DFT-r2SCAN predicts that L12 FePt3 has a mean Bader charge (Fe) of 1.05 e and a mean Bader charge (Pt) of -0.35 e.
r2SCAN+rVV10 gives sodium hexachloroplumbate (R-3) a mean Bader charge (Na) of 0.88 e, a mean Bader charge (Pb) of 1.75 e and a mean Bader charge (Cl) of -0.59 e.
DFT-r2SCAN gives SrScPd2Al4 (Amm2) a mean Bader charge (Sr) of 1.27 e, a mean Bader charge (Sc) of 1.54 e, a mean Bader charge (Pd) of -3.04 e and a mean Bader charge (Al) of 0.81 e.
DFT-r2SCAN gives Hf3NiRhPdAl3 (P-6) a mean Bader charge (Hf) of 1.60 e, a mean Bader charge (Ni) of -3.06 e, a mean Bader charge (Rh) of -2.65 e, a mean Bader charge (Pd) of -2.36 e and a mean Bader charge (Al) of 1.09 e.
DFT-r2SCAN predicts that double perovskite Ba2TmNbO6 has a mean Bader charge (Ba) of 1.59 e, a mean Bader charge (Tm) of 2.17 e, a mean Bader charge (Nb) of 2.86 e and a mean Bader charge (O) of -1.37 e.
r2SCAN+U gives Cu3ZnNi4O12 (Im-3) a mean Bader charge (Cu) of 1.31 e, a mean Bader charge (Zn) of 1.42 e, a mean Bader charge (Ni) of 1.52 e and a mean Bader charge (O) of -0.95 e.
DFT-r2SCAN predicts that Ti2Fe21B6 (Fm-3m) has a mean Bader charge (Ti) of 1.34 e, a mean Bader charge (Fe) of 0.14 e and a mean Bader charge (B) of -0.93 e.
DFT-r2SCAN gives TiSn7O16 (Immm) a mean Bader charge (Ti) of 2.41 e, a mean Bader charge (Sn) of 2.62 e and a mean Bader charge (O) of -1.30 e.
DFT-r2SCAN gives LaCe3Y2N6 (C2/m) a mean Bader charge (La) of 1.69 e, a mean Bader charge (Ce) of 1.81 e, a mean Bader charge (Y) of 1.93 e and a mean Bader charge (N) of -1.83 e.
DFT-r2SCAN predicts that Ti4Nb3 (I4/mmm) has a mean Bader charge (Ti) of 0.55 e and a mean Bader charge (Nb) of -0.73 e.
DFT-r2SCAN predicts that K2FeS2F (P-3m1) has a mean Bader charge (K) of 0.83 e, a mean Bader charge (Fe) of 1.37 e, a mean Bader charge (S) of -1.08 e and a mean Bader charge (F) of -0.87 e.
DFT-r2SCAN predicts that La3Pd2Ge4 (C2/m) has a mean Bader charge (La) of 1.59 e, a mean Bader charge (Pd) of -0.94 e and a mean Bader charge (Ge) of -0.72 e.